Simulation summary

Bi3InBa3 (Cmce)
functional: r²SCAN+rVV10
electron mass (along c): 0.37 m_e
electron mass (along b): 0.48 m_e
electron mass (along a): 0.52 m_e

ZnCu2SiTe2S2 (Fmm2)
functional: r2SCAN
electron mass (along a): 0.22 m_e
electron mass (along b): 0.36 m_e
electron mass (along c): 0.51 m_e

NpP4S12 (I4_1/a)
functional: r2SCAN
electron mass (along c): 27 m_e

InMnTlCl4 (P2_1/m)
functional: r²SCAN+U+rVV10
electron mass (along b): 0.50 m_e
electron mass (at 19° from a): 0.60 m_e
electron mass (at 19° from the normal to the ab plane): 0.77 m_e

Cs2AsH (Cmcm)
functional: r²SCAN+rVV10
electron mass (along c): 0.29 m_e
electron mass (along a): 0.29 m_e
electron mass (along b): 0.48 m_e

AgBSe2 (C2/m)
functional: r²SCAN+rVV10
electron mass (at 23° from c): 0.24 m_e
electron mass (along b): 0.35 m_e
electron mass (at 16° from [101]): 1.5 m_e

AmRa2S6 (P4_2/nmc)
functional: r²SCAN+rVV10
electron mass (in the ab plane): 3.6 m_e
electron mass (along c): 12 m_e

CdK2Si (Cmcm)
functional: r2SCAN
electron mass (along c): 0.32 m_e
electron mass (along a): 0.66 m_e
electron mass (along b): 1.8 m_e

V9Se8 (P1)
functional: r2SCAN
electron mass (at 20° from c): 5.7 m_e
electron mass (at 21° from the normal to the ac plane): 7.3 m_e

O3-CrKS2
functional: r2SCAN
electron mass (in the ab plane): 0.56 m_e
electron mass (along c): 1.1 m_e

BeMgGeO4 (I-4)
functional: r2SCAN
electron mass (in the ab plane): 0.44 m_e
electron mass (along c): 0.42 m_e

RbK3Zn2H8 (P-3m1)
functional: r2SCAN
electron mass (in the ab plane): 1.1 m_e
electron mass (along c): 0.88 m_e